Computed values

W₃HfSi₅ (Cm) by GGA-PBEsol => electronic density of states near the Fermi level (within about 0.2 eV) 0.381 states/eV per atom
Ba₂RuTaO₆ (Fm-3m) by GGA-PBEsol => V/N 13.0 Å3/atom